DFT results

r²SCAN+rVV10 predicts that C₂₂H₁₀N₈PtS₈ [No. 2] has a m_e* of 11.00 m_e.
DFT-HSE06 gives Pt₃IrO₈ (platinum iridium oxide) [No. 186] a computed lowest direct bandgap of 1.51 eV.
DFT-r2SCAN gives BaCuF₅ (barium copper fluoride) [No. 71] a shear modulus of 21.9 GPa, a Young modulus of 57.8 GPa, a Poisson ratio of 0.32, a calculated density of 5.12 g/cm³, a bulk modulus of 51.8 GPa and an A_U of 2.0.
DFT-r2SCAN gives the 99Ru Mössbauer spectrum of TiRu3Be8 [P3m1] a mean IS (vs. metallic Ru) of -0.16 mm/s.